First-principles data

gas-phase dissociative ionization e⁻ + AcOEt → CH3CH2OCO⁺ + CH3 + 2 e⁻, parent molecule: ethyl acetate by ωB97M-V//ωB97X-D3(BJ) -> thermochemical reaction threshold ΔE(0 K) 10.97 eV
HfF₄(100) with an extra HfF₄ formula unit, reaction Hf* + 4 F* + 2 SiCl4(g) → HfF2Cl2(g) + 2 SiFCl3(g) at the added Hf atom (originally bonded to 6 F), 1.52 nm² surface cell by rev-vdW-DF2//r²SCAN+rVV10 (remark: r2SCAN+rVV10 missed its lab check on which materials etch) -> energy of the overall reaction per atom removed 0.85 eV
inward hopping of B at the Si termination of C54-TiSi₂(111), axes a < b < c, 1.5 B atoms/nm², from its most stable site on the surface to that up to 2.15 Å deep by BEEF-vdW on rescaled rev-vdW-DF2 geometries (remark: not checked against measurements; the clean surface is partly reconstructed) -> effective barrier for the overall process, ZPE not included 0.90 eV
amorphous ternary oxide containing indium and gallium in a mole ratio of 1 to 5, O atom (bonded to 3 Ga; 2.88 Å from the defect) at an O vacancy holding one H (charge +1; as H on metal; the missing O was bonded to 1 In and 2 Ga; nearest metals Ga at 1.8 Å, In at 2.2 Å, Ga at 2.3 Å, Ga at 3.4 Å and Ga at 3.7 Å) by r2SCAN (remark: such values missed their lab check; a learned potential made the glass) -> ¹⁷O quadrupole coupling constant (C_Q) 5.00 MHz, EFG asymmetry parameter η 0.54
near-interfacial V_O in an amorphous Al₂O₃/InGaZnO₄ bilayer, both layers amorphous, at a depth of 4.2 Å in amorphous Al₂O₃ from interface 2, 3-fold coordinated by Al by r2SCAN (remark: one site in one model; shallow levels aren't counted; a lower structure may be missing) -> only stable charge state within the gap of amorphous InGaZnO₄ 2 e
wet-etch step in which HF in water breaks the Si-C bond of the SiC or SiCO model cluster SiF₃-CH(SiH₃)₂, 1 M etchant, 3 more waters treated explicitly, associative channel, distinct from the lowest-lying path found by ωB97M-V/C-PCM//B3LYP-D4 (remark: this method missed its lab check) -> ΔG‡ at 25 °C (maximum rise in G from the reactants or any prior minimum) 163.6 kJ mol⁻¹
single Hf atom on freestanding pristine monolayer HfSe₂ in the 1T phase by r²SCAN+rVV10 (remark: this method missed its lab check; may not be converged) -> adsorption energy at the most stable site, relative to the isolated atom (positive = bound) 4.51 eV, energy at the penetration transition state, referenced to the free atom -2.82 eV, relative energy of the deepest site (zero: Hf atom in its bulk) 2.18 eV, transition-state energy for passing through the sheet, relative to bulk Hf 3.86 eV
aluminium nitride (AlN), vacancy–Zr defect pair (V_N–Zr_Al), global-minimum configuration found for each charge state by HSE06 (remark: not checked against measurements) -> (+/0) defect level above the top of the valence band 3.28 eV, ∂(ε(+1/0) − E_VBM)/∂P 4 meV/GPa, pressure coefficient of EC − ε(+1/0) 40 meV/GPa
the reaction Mo((CH3)3CNH)(NH2)* → Mo(NH2)* + (CH3)3CNH* on Mo/N-terminated β-Mo2N(001) by r²SCAN+rVV10//rev-vdW-DF2 (remark: the same calculation in rev-vdW-DF2 missed its lab check; the program warned about an electronic state) -> activation energy from the adsorbed reactant 1.02 eV
pristine MgO(100), recoil ejection of O from the surface, kick 25° from the outward normal at a random open azimuth to the O atom, which has 5 O-Mg bonds to the surface and is outermost, 1.41 nm² cell at 0 K by HSE06 on r²SCAN geometries (remark: not checked against measurements) -> energy required to fully detach neutral O without re-optimisation of any atomic positions 9.02 eV
reaction MoCp2Cl2* + BH2* → MoCp2Cl* + BH2Cl* on Mo(110) by rev-vdW-DF2 (remark: this method puts whole depositions too far uphill) -> reaction energy E_rxn, non-interacting separate adsorbates -2.37 eV
a-InGaZnO (In:Ga:Zn = 1:3:6), O atom (bonded to 1 Ga and 3 Zn; 3.42 Å from the defect) at an O vacancy holding two H (charge 0; as two H on metals; the missing O was bonded to 1 Ga and 3 Zn; nearest metals Ga at 1.9 Å, Zn at 2.0 Å, Zn at 2.0 Å, Zn at 2.3 Å and Ga at 3.4 Å) by r2SCAN (remark: such values missed their lab check; a learned potential made the glass) -> ¹⁷O quadrupole coupling constant (C_Q) 2.41 MHz, EFG asymmetry parameter η 0.80
tantalum disilicide (TaSi₂) (P6₂22, #180), off-stoichiometric, +0.2 at.% Si by RPBE + dilute-defect thermodynamics (remark: the same calculation in r2SCAN missed its lab check on diffusion in compounds; a lower path may exist) -> Ea,eff for V_Ta-mediated diffusion along [001] at 300 °C (formation + migration) 4.98 eV, apparent c-axis diffusion activation energy at 300 °C, Si antisite–vacancy complex mechanism, formation plus migration 4.29 eV, effective diffusion activation energy parallel to c at 300 °C, divacancy mechanism, including formation and migration terms 5.39 eV, c-axis effective activation energy for diffusion mediated by Ta interstitials at 300 °C, E_f + Em 9.13 eV
Si₀.₅Ge₀.₅(100)(2×1) with one H on each dimer atom and 2.4 HCl per nm² adsorbed onto it, reaction HCl(g) → HCl(surface, split or whole), 1.23 nm² surface cell by RPA@PBEsol//r²SCAN+rVV10 (remark: r2SCAN+rVV10 missed its lab check on metals; a rebuilt layer, which a real surface needn't reach; one random arrangement of the alloy) -> mean reaction energy between zero coverage and this coverage -0.74 eV
gas-phase dissociative electron attachment e⁻ + Ge(OH)(hfac) → Ge(OH) + hfac⁻, hfac: hexafluoroacetylacetonato by r²SCAN-D4//ωB97X-D3(BJ) (remark: not checked against measurements) -> thermochemical reaction threshold ΔE(0 K) 0.19 eV
amorphous SiO₂ (1.4 free OH per nm²), ligand transfer O* + Htfac → O-H* + tfac* (tfac = trifluoroacetylacetonate), which hands tfac to a top Si atom (originally bonded to 4 O), 1.45 nm² surface cell by r²SCAN+rVV10 (remark: one patch of a glass that a learned potential made; other bonds change too; the site is in a strained three-membered ring; the surface is metastable, as it has a lower form) -> ZPE(product) − ZPE(separated reactants) 0.03 eV
titanium monosilicide (TiSi) (Pnma, #62), Si interstitial (Siᵢ) by RPBE (remark: the same calculation in r2SCAN missed its lab check on diffusion in compounds) -> Em (∥ a) 0.62 eV, diffusion activation energy Q along the a axis, defect formation plus migration, stoichiometric composition at 300 °C 4.65 eV, activation energy for migration along [010] 1.47 eV, activation energy for diffusion along b (formation + migration), stoichiometric crystal at 300 °C 5.49 eV, migration barrier along c 1.47 eV, Ea of diffusion along [001], formation energy included, stoichiometric material at 300 °C 5.49 eV
Sc5Ge3 (P63/mcm), r2SCAN structure by r2SCAN -> ρ₀λ product along a (constant mean free path approximation) 39.5 ×10⁻¹⁶ Ω m², (ρ₀λ)_c, constant mean free path 29.1 ×10⁻¹⁶ Ω m², ρλ product (constant mean free path, from the direction-averaged conductivity) 35.3 ×10⁻¹⁶ Ω m²
Al (Fm-3m), Cu on Al's site next to a vacancy of Al, in the lowest form on its migration path by PBEsol (remark: a rival form or path lies close; this method missed its lab check) -> lowest principal value of the force dipole tensor (positive when it dilates the crystal) -7.1 eV, intermediate eigenvalue of the elastic dipole tensor (positive for lattice expansion) -5.4 eV, largest principal value of the elastic dipole tensor (positive for lattice expansion) -5.2 eV
gas-phase reaction RhCp(CO)2 → RhCp(CO) + CO by a collision-limit estimate on ωB97M(2)//PBE0-D3(BJ) with Lindemann falloff (remark: not checked against measurements; a ground state's spin is unsure) -> log10 of the upper limit to the rate constant in s⁻¹ at 300 °C in 100 Pa of N₂ -3.4
amorphous MoO3 with 4.1 OH per nm² (a model of molybdenum's native oxide), HfCl4 adsorbed on a full inhibitor layer of 3-hexyne (bound by hexyne + H* → C6H11*; 2.7 per nm²), 1.46 nm² cell by r²SCAN+rVV10 (remark: one patch of a glass that a learned potential made) -> shortest distance from the molecule's Hf to the surface's O 2.17 Å, height of the precursor Hf atom above the topmost heavy atom of the undisturbed layer -0.5 Å, net Bader charge of the adsorbed molecule -0.08 e
amorphous In-Zn oxide (In:Zn = 1:2), Zn atom (bonded to 4 O; 3.58 Å from the defect) at interstitial H (charge -1; as a hydroxyl; nearest metals Zn at 2.5 Å, Zn at 2.5 Å, Zn at 2.6 Å, Zn at 2.6 Å and In at 2.7 Å) by LAK on r²SCAN geometries (remark: such values missed their lab check; a learned potential made the glass; it may ionize in a larger cell; metals trap two of the electrons, and in HSE06 such forms are almost never as stable as charge +1) -> ⁶⁷Zn quadrupole coupling C_Q (eQV_zz/h) 21.0 MHz
amorphous WO₃ with 4.1 × 10¹⁴ OH/cm² (model of W native oxide), reaction Ru(tmm)(CO)3 → Ru(tmm)(CO)2* + CO (Ru(tmm)(CO)3 = tricarbonyl(trimethylenemethane)ruthenium) at a full inhibitor layer of (dimethylamino)trimethylsilane (bound by SiMe3(NMe2) + H* → SiC3H9* + C2H7N; 2.7 per nm²), less one molecule per cell,, 1.46 nm² supercell, gas pressure 10 Pa by transition-state theory on HSE06-D3(BJ)//r²SCAN+rVV10 (remark: not checked against measurements; an unconfirmed saddle; one patch of a glass that a learned potential made; with estimated vibrations) -> Arrhenius activation energy of the reaction from the adsorbed state at 250 °C 1.75 eV, common logarithm of the forward reaction rate coefficient (per second, from the adsorbed state) at 250 °C -3.0, log10 of the reverse rate constant in s⁻¹ at 250 °C 10.1, log10 of the reaction probability per impingement at T = 250 °C -13.7
reaction Mo((CH3)3CN)* → Mo* + (CH3)3CN* on Mo/Si-terminated tetragonal MoSi2(110) by rev-vdW-DF2 (remark: the saddle is mainly another motion than the bond's breaking) -> dTS(Mo-C), breaking bond 3.13 Å, absolute value of the transition-state imaginary frequency, frozen slab 11 cm-1, net charge on the adsorbate at the saddle point (Bader partitioning) -1.35 e, zero-point energy correction to the forward activation energy 0.00 eV